Calculated properties

1. trigonal InGa7TeSe7 (P3m1), neutral Ga vacancy (site 2 of 7), 48-atom cell: DFT-LDA (remark: doubtful: the moment doesn't fit the electron count, so bands are partly filled on this k-mesh) M_tot per cell 0.707 μB, maximum spin magnetic moment on a single atom 0.193 μB
2. rhombohedral TiMoC (R3m), neutral C vacancy (site 2 of 2), 24-atom cell: HSE density of electronic states g(E) within roughly 0.4 eV on either side of the Fermi level 0.493 states/eV per atom
3. Ti6In2N (Fm-3m), (111) surface, 9.5 Å film: r2SCAN+SOC (remark: doubtful: it includes the strain energy of another functional's geometry) specific surface energy 1.79 J/m2
4. SnSe (I4/mmm), Bi substituting for Se, 1 in 18: r²SCAN substitution energy 1.68 eV
5. Rb2NaCuF6 (Fm-3m), Cd substituting for Cu, 1 in 4: r²SCAN length of lattice vector a 8.451 angstrom, ⟨d_NN⟩ (dopant site, 6-fold coordination) 2.114 angstrom, change in cell volume per atom 3.853 %
6. VCoPtPd (I-4m2), Fe substituting for Co, 1 in 8: BEEF-vdW (remark: doubtful: it includes the strain energy of another functional's geometry) substitution energy -0.10 eV
7. ZrTi5 (P-62m), (10-10) surface, 17.7 Å film: EAM (force field) specific surface energy 1.49 J/m2
8. triclinic Ge2SbSe3 (P-1), neutral Se vacancy (next to 3 Ge), 36-atom cell, from the pure elements: r²SCAN (remark: doubtful: it includes the strain energy of another functional's geometry) ΔE_f 1.51 eV
9. monoclinic HgCu4P2 (C2/m): DFT-LDA (remark: doubtful: the cells may differ in a second way, such as a distortion that only some of them made, so their differences needn't come from the stated change) density of electronic states g(E) within roughly 0.4 eV on either side of the Fermi level 0.399 states/eV per atom
10. rhombohedral Hf3Zr4N7 (R3), neutral Zr vacancy (site 1 of 2), 28-atom cell: r²SCAN density of electronic states g(E) within roughly 0.4 eV on either side of the Fermi level 0.237 states/eV per atom
11. tetragonal MoCoNi2Si5 (I-4m2), Ti substituting for Mo, 1 in 5: HSE density of electronic states g(E) within roughly 0.4 eV on either side of the Fermi level 0.271 states/eV per atom
12. monoclinic Cu6Zn6In (C2/m), neutral Cu vacancy (site 2 of 2), 26-atom cell: GGA-PBEsol density of electronic states g(E) within roughly 0.4 eV on either side of the Fermi level 0.259 states/eV per atom
13. tetragonal FeBi2 (I4/mcm), (101) face, 10.9 Å film: r²SCAN (remark: doubtful: it includes the strain energy of another functional's geometry) specific surface energy 0.30 J/m2
14. orthorhombic Li2FeBr4 (Cmmm), In substituting for Fe, 1 in 4: r²SCAN length of lattice vector a 7.742 angstrom, lattice parameter b 11.13 angstrom, cell parameter along the c axis 3.849 angstrom, ⟨d_NN⟩ (dopant site, 6-fold coordination) 2.755 angstrom, change in cell volume per atom 1.816 %
15. orthorhombic Co4PtNi (Pmm2): MACE-MPA-0 (machine-learned potential) bulk modulus B_0 207 GPa
16. orthorhombic BiCoO3 (Pnma), (100) face, 10.9 Å film: HSE12+SOC conduction band minimum below the vacuum level 3.75 eV
17. eitelite Na2MgC2O6: HSEsol calculated widest band gap in the vicinity of the Fermi level 6.490 eV, calculated HOMO-LUMO gap 6.490 eV
18. monoclinic Co4Ni8Cu (C2/m): PET-OMat-S (machine-learned potential) average volume per atom 10.9 Å³ per atom
19. orthorhombic Li9BiSb2 (Immm), (001) face, 6.9 Å film: r²SCAN E_vac − E_VBM 4.10 eV
20. La4Ge3 (I-43d), neutral Ge interstitial, 28-atom cell: r²SCAN density of electronic states g(E) within roughly 0.4 eV on either side of the Fermi level 0.426 states/eV per atom
21. rock-salt ZrN (Fm-3m), (001) surface, 11.4 Å film: r²SCAN mean nearest-neighbour (NN) spacing 2.254 angstrom, distance between the top and bottom atomic planes of the slab 9.323 angstrom, shortest interatomic contact 2.192 angstrom
22. tetragonal B3N2As (I-4m2), (100) face, 5.7 Å film: PBEsol+D3(BJ) calculated bandgap 0.00 eV
23. monoclinic GeSi13 (Cm): r²SCAN length of lattice vector a 6.682 angstrom, lattice parameter b 27.02 angstrom, cell parameter along the c axis 3.859 angstrom
24. hexagonal Ta2Mo5C3N4 (P-6m2): r²SCAN density of electronic states g(E) within roughly 0.4 eV on either side of the Fermi level 0.405 states/eV per atom